Computed values

titanium nitride (223) (Fm-3m, #225), unreconstructed, Ti-terminated (111) terraces, 2nd most stable step-edge termination (PBEsol, μ halfway between the elemental limits), lowest-coordinated atom Ti (CN = 3), +0.33 N per period vs. bulk-plus-terrace stoichiometry / RPBE on rescaled PBEsol geometries (remark: not checked against measurements) / work function 4.05 eV; vs experiment: TiN (Fm-3m): work function 3.74 eV (approximate value)
Pt(111) strained +3% biaxially / PBEsol / work function 5.74 eV
osmium (0001) (P63/mmc, #194), slab t = 17.3 Å, (1×1) relaxed, layer spacing at cut d = 2.16 Å / r2SCAN / work function 5.35 eV; vs experiment: work function 5.6 eV (single crystal, (0001) face, clean surface, photoemission)
ruthenium aluminide (Pm-3m, #221), brittle cleavage along a (110) sheet of Si solutes occupying Ru lattice sites, areal density of Si 1.99 per nm² (1 every 4 planar primitive cells), neutral cell, cleaved between layers 2.11 Å apart with Ru and Al outermost on each face, Si on the surface after separation and relaxation / r2SCAN (remark: r2SCAN probably overstates the clean faces' magnetism) / work function (of the face with Si) 4.71 eV
Cu (Fm-3m), triangular 6-atom Cu island on the (111) surface, unreconstructed, one layer high on the crystal's own sites, 6×6 cell, bounded by B steps (triangular microfacets) / PBEsol / work function 4.59 eV
tungsten (Im-3m, #229), (12 5 5)-oriented surface, unreconstructed (211) vicinal / LDA on rescaled PBEsol geometries (remark: not checked against measurements) / work function 4.50 eV
rhodium (Fm-3m, #225), triangle-shaped rhodium nanoisland containing 6 atoms on the (111) terrace, unreconstructed, monolayer-high, unfaulted stacking, 6×6 supercell, A-type step edges (square microfacets) / PBEsol / work function 4.91 eV
RuO2 (P42/mnm), (110) surface, rutile-type structure, 15.8 Å slab, relaxed in the 1×1 cell, cut between atomic planes 0.70 Å apart, with O outermost on both sides / r2SCAN / work function 5.45 eV; vs experiment: RuO2 (P42/mnm): work function 4.8 eV